Simulation summary

an O vacancy near the interface of HfO2 on Ge(001), 0.4 Å into the amorphous HfO2 from interface 1, the upper (001) face of Ge against HfO2
functional: DFT-r2SCAN
remark: one site in one model; one charge is only metastable; a nearby site is lower; a lower state of another sort isn't counted; includes a wider rearrangement of the stack; the carrier is trapped on other atoms nearby; a lower structure may be missing; a broken-symmetry spin state; the same calculation in HSE06 missed its lab check
defect level (+2/+1) above EV of germanium: -0.28 eV

H_i in the interfacial region of SiO2 on Ge(001), 0.4 Å inside a-SiO2 from interface 2, O coordination number 1 (q = +1) and 1 (q = -1)
functional: TASK
remark: one site in one model; one charge is only metastable; includes a wider rearrangement of the stack; its rebonding leaves an atom further out short of a bond; the H stays a proton, with its electrons on the stack's own atoms; its depth differs with its charge; the same calculation in HSE06 missed its lab check
defect level (0/-1) above EV of germanium: -0.08 eV

single Ge vacancy in the near-interface region of GeO2 on (001)-oriented Ge, 5.1 Å on the Ge side of interface 1, site bonded to 4 Ge atoms
functional: DFT-r2SCAN
remark: one site in one model; one charge is only metastable; a nearby site is lower; a lower state of another sort isn't counted; not converged with the cell's size; the same calculation in HSE06 missed its lab check
defect level (-3/-4) above EV of germanium: 0.76 eV